Calculated properties

- TaW2NbP4 (P-6m2, No. 187): GGA-PBEsol (remark: doubtful) phonon-limited electrical resistivity ρc at 300 K 11.58 micro-ohm cm
- Sr2NiCuAs2 (P-6m2, No. 187), at the lattice parameters of Sr2NiCuP2: r2SCAN meta-GGA (remark: doubtful) phonon-limited electrical resistivity ρc at 300 K 1880 micro-ohm cm
- V3WAl2C2 (P3m1): GGA-PBEsol (remark: doubtful) phonon-limited electrical resistivity ρc at 300 K 56.27 micro-ohm cm
- V3WSi2C2 (P3m1, No. 156), at the lattice parameters of V3WAl2C2: r2SCAN meta-GGA (remark: doubtful) phonon-limited electrical resistivity ρc at 300 K 205.7 micro-ohm cm